First-principles data

At the PET-OMat-S (machine-learned potential) level, Ta5Mo3 [R32] shows an elastic constant C44 of 96.93 GPa, a Poisson's ratio (Hill average) of 0.336, a longitudinal speed of sound in a polycrystal of 4.728 km/s, a transverse speed of sound in a polycrystal of 2.348 km/s and an elastic Debye temperature of 301.5 K.